Boltzmann equation in r2SCAN, with Hg's mass set to 65.4 run on HgZn2Te3 in Cc, temperature: 300, mass of: Hg, mass: 65.4 finished: wave-like tunneling fraction of the lattice thermal conductivity at 300 K from the Boltzmann transport equation in r2SCAN with the mass of one element altered = 3.64 %, four-phonon contribution to the total scattering rate of heat-carrying phonons at 300 K with one element's mass modified (BTE, r2SCAN) = 26.5 %, phonon mean free path at 50% cumulative lattice thermal conductivity at 300 K (BTE, r2SCAN, one element's mass changed) = 160.4 nm, r2SCAN phonon thermal conductivity in the a direction at 300 K from Boltzmann transport theory with one element's mass artificially altered = 4.24 W/m·K, phonon thermal conductivity along the b axis at T = 300 K from r²SCAN Boltzmann transport calculations with the mass of one atomic species modified = 3.98 W/m·K, r²SCAN Boltzmann transport lattice thermal conductivity κ_lat along c at 300 K with an artificial mass for one element = 4.23 W/m·K
Boltzmann equation in r2SCAN, with Zn's mass set to 112.4 run on ordered Mg0.75Zn0.25S in P-43m, temperature: 300, mass of: Zn, mass: 112.4 finished: wave-like tunneling fraction of the lattice thermal conductivity at 300 K from the Boltzmann transport equation in r2SCAN with the mass of one element altered = 1.55 %, four-phonon contribution to the total scattering rate of heat-carrying phonons at 300 K with one element's mass modified (BTE, r2SCAN) = 8.6 %, phonon mean free path at 50% cumulative lattice thermal conductivity at 300 K (BTE, r2SCAN, one element's mass changed) = 118.5 nm, r2SCAN phonon thermal conductivity in the a direction at 300 K from Boltzmann transport theory with one element's mass artificially altered = 14.52 W/m·K, phonon thermal conductivity along the b axis at T = 300 K from r²SCAN Boltzmann transport calculations with the mass of one atomic species modified = 14.52 W/m·K, r²SCAN Boltzmann transport lattice thermal conductivity κ_lat along c at 300 K with an artificial mass for one element = 14.52 W/m·K
Boltzmann equation in r2SCAN, with Mg's mass set to 114.8 run on Mg3TeO6 (magnesium orthotellurate) in R-3, temperature: 300, mass of: Mg, mass: 114.8 finished: wave-like tunneling fraction of the lattice thermal conductivity at 300 K from the Boltzmann transport equation in r2SCAN with the mass of one element altered = 6.18 %, four-phonon contribution to the total scattering rate of heat-carrying phonons at 300 K with one element's mass modified (BTE, r2SCAN) = 6.8 %, phonon mean free path at 50% cumulative lattice thermal conductivity at 300 K (BTE, r2SCAN, one element's mass changed) = 66.5 nm, r2SCAN phonon thermal conductivity in the a direction at 300 K from Boltzmann transport theory with one element's mass artificially altered = 6.69 W/m·K, phonon thermal conductivity along the b axis at T = 300 K from r²SCAN Boltzmann transport calculations with the mass of one atomic species modified = 6.69 W/m·K, r²SCAN Boltzmann transport lattice thermal conductivity κ_lat along c at 300 K with an artificial mass for one element = 6.11 W/m·K
Boltzmann equation in r2SCAN, with K's mass set to 133 run on YKTe2 in R-3m, temperature: 300, mass of: K, mass: 133.0 finished: wave-like tunneling fraction of the lattice thermal conductivity at 300 K from the Boltzmann transport equation in r2SCAN with the mass of one element altered = 2.93 %, four-phonon contribution to the total scattering rate of heat-carrying phonons at 300 K with one element's mass modified (BTE, r2SCAN) = 12.2 %, phonon mean free path at 50% cumulative lattice thermal conductivity at 300 K (BTE, r2SCAN, one element's mass changed) = 13.0 nm, r2SCAN phonon thermal conductivity in the a direction at 300 K from Boltzmann transport theory with one element's mass artificially altered = 2.30 W/m·K, phonon thermal conductivity along the b axis at T = 300 K from r²SCAN Boltzmann transport calculations with the mass of one atomic species modified = 2.30 W/m·K, r²SCAN Boltzmann transport lattice thermal conductivity κ_lat along c at 300 K with an artificial mass for one element = 1.53 W/m·K
Boltzmann equation in r2SCAN, with C's mass set to 3 run on Sc4C3 in I-43d, temperature: 300, grain: 50, mass of: C, mass: 3.0 finished: wave-like tunneling fraction of the lattice thermal conductivity at 300 K from the Boltzmann transport equation in r2SCAN with the mass of one element altered = 3.79 %, four-phonon contribution to the total scattering rate of heat-carrying phonons at 300 K with one element's mass modified (BTE, r2SCAN) = 11.8 %, phonon mean free path at 50% cumulative lattice thermal conductivity at 300 K (BTE, r2SCAN, one element's mass changed) = 29.4 nm, r2SCAN phonon thermal conductivity in the a direction at 300 K from Boltzmann transport theory with one element's mass artificially altered = 20.91 W/m·K, phonon thermal conductivity along the b axis at T = 300 K from r²SCAN Boltzmann transport calculations with the mass of one atomic species modified = 20.91 W/m·K, r²SCAN Boltzmann transport lattice thermal conductivity κ_lat along c at 300 K with an artificial mass for one element = 20.91 W/m·K
Boltzmann equation in r2SCAN, with Se's mass set to 127.6 run on Li2GeSe3 in Cmc2_1, temperature: 300, mass of: Se, mass: 127.6 finished: wave-like tunneling fraction of the lattice thermal conductivity at 300 K from the Boltzmann transport equation in r2SCAN with the mass of one element altered = 4.54 %, four-phonon contribution to the total scattering rate of heat-carrying phonons at 300 K with one element's mass modified (BTE, r2SCAN) = 12.8 %, phonon mean free path at 50% cumulative lattice thermal conductivity at 300 K (BTE, r2SCAN, one element's mass changed) = 66.9 nm, r2SCAN phonon thermal conductivity in the a direction at 300 K from Boltzmann transport theory with one element's mass artificially altered = 2.02 W/m·K, phonon thermal conductivity along the b axis at T = 300 K from r²SCAN Boltzmann transport calculations with the mass of one atomic species modified = 2.32 W/m·K, r²SCAN Boltzmann transport lattice thermal conductivity κ_lat along c at 300 K with an artificial mass for one element = 2.73 W/m·K
Boltzmann equation in r2SCAN, with Al's mass set to 107.9 run on ordered AgAlTe1.5S0.5 in C2, temperature: 300, mass of: Al, mass: 107.9 finished: wave-like tunneling fraction of the lattice thermal conductivity at 300 K from the Boltzmann transport equation in r2SCAN with the mass of one element altered = 6.90 %, four-phonon contribution to the total scattering rate of heat-carrying phonons at 300 K with one element's mass modified (BTE, r2SCAN) = 20.1 %, phonon mean free path at 50% cumulative lattice thermal conductivity at 300 K (BTE, r2SCAN, one element's mass changed) = 46.6 nm, r2SCAN phonon thermal conductivity in the a direction at 300 K from Boltzmann transport theory with one element's mass artificially altered = 1.27 W/m·K, phonon thermal conductivity along the b axis at T = 300 K from r²SCAN Boltzmann transport calculations with the mass of one atomic species modified = 1.16 W/m·K, r²SCAN Boltzmann transport lattice thermal conductivity κ_lat along c at 300 K with an artificial mass for one element = 1.19 W/m·K
Boltzmann equation in r2SCAN, with Sb's mass set to 74.9 run on ordered BeSn0.5Si0.5Sb2 in I-4, temperature: 300, mass of: Sb, mass: 74.9 finished: wave-like tunneling fraction of the lattice thermal conductivity at 300 K from the Boltzmann transport equation in r2SCAN with the mass of one element altered = 0.16 %, four-phonon contribution to the total scattering rate of heat-carrying phonons at 300 K with one element's mass modified (BTE, r2SCAN) = 7.8 %, phonon mean free path at 50% cumulative lattice thermal conductivity at 300 K (BTE, r2SCAN, one element's mass changed) = 310.3 nm, r2SCAN phonon thermal conductivity in the a direction at 300 K from Boltzmann transport theory with one element's mass artificially altered = 27.80 W/m·K, phonon thermal conductivity along the b axis at T = 300 K from r²SCAN Boltzmann transport calculations with the mass of one atomic species modified = 27.80 W/m·K, r²SCAN Boltzmann transport lattice thermal conductivity κ_lat along c at 300 K with an artificial mass for one element = 20.54 W/m·K